Compound & Theory & Remark & Result \\
\hline
Se(10-10) on top of BaSnO$_3$(100) & r2SCAN+rVV10 & - & W$_{sep}$ 0.49 J/m^2; shortest interatomic distance across the interface 2.82 Å; interface dipole potential -0.40 eV \\
Nb$_2$O$_5$(100) on top of AlNbO$_4$(20-1) & r2SCAN+rVV10 & - & W$_{sep}$ 0.98 J/m^2; shortest interatomic distance across the interface 2.09 Å; interface dipole potential 0.54 eV \\
Fm-3m NiSi2(111) on Fm-3m Rb2SnCl6(110) & r2SCAN+rVV10 & this method failed a lab check: work of separation & W$_{sep}$ 0.52 J/m^2 \\
trigonal La$_2$O$_3$(0001) on top of Bi$_4$Si$_3$O$_{12}$(110) & r2SCAN+rVV10 & - & W$_{sep}$ 0.78 J/m^2; shortest interatomic distance across the interface 2.17 Å; interface dipole potential -0.69 eV \\
I41/amd TaBO4(110) on Fm-3m BaO(100) & r2SCAN+rVV10 & - & W$_{sep}$ 0.33 J/m^2; shortest interatomic distance across the interface 2.93 Å; interface dipole potential 1.27 eV \\
I-42d AgInSe2(103) on I-42d CuGaTe2(103), fit 2 & r2SCAN+rVV10 & - & W$_{sep}$ 1.35 J/m^2; shortest interatomic distance across the interface 2.40 Å; interface dipole energy 0.59 eV \\
P-3m1 MgI2(0001) on F-43m CdS(111)A & r2SCAN+rVV10 & - & W$_{sep}$ 0.28 J/m^2; shortest interatomic distance across the interface 3.35 Å; interface dipole potential -0.54 eV \\
ZnRh$_2$O$_4$(110) on top of ZnSb(010) & r2SCAN+rVV10 & - & W$_{sep}$ 2.28 J/m^2; shortest interatomic distance across the interface 1.98 Å; interface dipole potential 0.25 eV \\
Fd-3m TiW(110) [bcc (110)] on Cmce BaSiN2(010) & r2SCAN+rVV10 & this method failed a lab check: work of separation & W$_{sep}$ 0.69 J/m^2 \\
YSb(100) on top of tetragonal MoO$_2$(001) & r2SCAN+rVV10 & - & W$_{sep}$ 1.21 J/m^2; shortest interatomic distance across the interface 2.20 Å; ΔΦ (film relative to the substrate) -0.44 eV \\
cubic GaN(110) on top of BaHI(001) & r2SCAN+rVV10 & - & W$_{sep}$ 0.62 J/m^2; shortest interatomic distance across the interface 2.78 Å; interface dipole potential 0.48 eV \\
Ca$_3$WO$_6$(010) on top of ZnSe(110) & r2SCAN+rVV10 & - & W$_{sep}$ 1.12 J/m^2; shortest interatomic distance across the interface 1.92 Å; interface dipole potential -1.20 eV \\